Simulation summary

Compound, Symmetry, System, lab value, Functional, Remark, Result
trigonal VMoN₂ (vanadium molybdenum nitride), "P3̄m1, no. 164", "neutral N vacancy, relative to the pure elements, supercell of 36 atoms", -, DFT (PBE), -, formation energy 2.2 eV
inverse spinel Mg2SnO4, Imma, "Ga substituting for Sn, 1 in 4", -, HSE03, -, calculated widest gap near the Fermi level 3.519 eV; calculated gap between filled and empty levels 0.000 eV; net spin moment of the cell 1 μB; largest spin moment on one atom 0.302 μB
beta-SiC(110) slab, -, "slab thickness 9.2 Å, H-passivated", "bulk SiC (β (cubic, diamond-type), F-43m): band gap = 2.2 eV", DFT-LDA, -, calculated band gap 2.0 eV
rhombohedral ScInGa₂O₆ (scandium indium gallium oxide), "R3, no. 146", "Al at the Ga position (site 1 of 2), site fraction 1/8", -, optB88-vdW, doubtful: it includes the strain energy of another functional's geometry, substitution energy -3.2 eV
ferroelectric LiTaO₃(112̄0) slab, "R3c, no. 161", d_slab = 10.4 Å, bulk LiTaO3 (R3c): smallest direct gap = 4.9 eV (298 K), DFT (PBE), -, calculated smallest direct gap 3.454 eV
Li4Pt4ZnGa7, Immm, close pair, -, DFT (PBEsol), doubtful, density of states within about 0.4 eV of the Fermi level 0.247 states/eV per atom; interaction energy of the pair (negative for attraction) 0.023 eV
MoTe₂ (molybdenum telluride), -, nanosheet, -, DFT-LDA, -, ionization potential 5.2 eV
trigonal Sn₅GeC₆, "P31m, no. 157", -, -, DFT-LDA, -, bulk modulus 153 GPa
rhombohedral LiAlS₂ (lithium aluminum sulfide), "R3m, no. 160", -, -, PET-OMAD-S (machine-learned potential), -, bulk modulus 44 GPa
monoclinic YInB₂N₄, "Cm, no. 8", -, -, HSE06@PBE, -, calculated band gap 1.9 eV
monoclinic BiSb₃Se₃Te₃, "Cm, no. 8", "neutral Se interstitial, 30-atom supercell", -, PBE+D3(BJ), -, largest shift of a host atom 0.916 Å
Ge3Si2C, P3m1, "neutral O interstitial, 24-atom cell", -, r2SCAN meta-GGA, -, density of states within about 0.4 eV of the Fermi level 0.081 states/eV per atom
CaMoO4, -, "(001) film, about 8 Å thick", -, DFT-LDA, -, ionization potential 7.8 eV
TiSi₂ (titanium silicide), -, "(001) slab, ≈11-Å-thick layer", -, DFT (PBEsol), -, work function 3.8 eV
tetragonal ordered Sn₀.₅Si₀.₅O₂(100) slab, "P4̄2₁m, no. 113", d_slab = 6.8 Å, -, DFT (PBE), -, electron affinity 5.7 eV
alpha-TiO(100) slab, -, d_slab = 5.3 Å, -, DFT (PBEsol), -, density of states within about 0.2 eV of the Fermi level 0.635 states/eV per atom
Al3GaAs4, Cm, -, -, MACE-MPA-0 (machine-learned potential), -, formation energy -0.5 eV per atom
orthorhombic HfPtSi₂ (hafnium platinum silicide), "Pmc2₁, no. 26", "(010) facet, d_slab = 20.4 Å", -, r2SCAN meta-GGA, doubtful: it includes the strain energy of another functional's geometry, surface energy 2.6 J/m²
LaScAl2O6, Imm2, -, -, r2SCAN meta-GGA, -, lattice constant a 5.300 Å; lattice constant b 7.414 Å; lattice constant c 5.227 Å; density 5.398 g/cm³; mean distance to the nearest neighbour 1.961 Å; shortest distance between two atoms 1.872 Å
trigonal ordered In₀.₅Ga₀.₅N(112̄0) slab, "P3m1, no. 156", d_slab = 8.4 Å, -, RPBE, -, electron affinity 4.2 eV
marcasite-type NiSb₂(010) slab, -, d_slab = 15.9 Å, -, DFT-LDA, -, work function 4.6 eV
orthorhombic SnSi₅ (tin silicide), "Imm2, no. 44", "(010) facet, slab thickness 5.9 Å, H-passivated", -, DFT-LDA, -, ionization potential 4.5 eV
BiTe, P-3m1, "Sn substituting for Bi (site 1 of 3), 1 in 18", -, DFT-LDA, doubtful: it includes the strain energy of another functional's geometry, substitution energy 0.0 eV
rutile TiO2, P42/mnm, "Cl substituting for O, 1 in 16", -, DFT (PBE), doubtful: it includes the strain energy of another functional's geometry, substitution energy 2.9 eV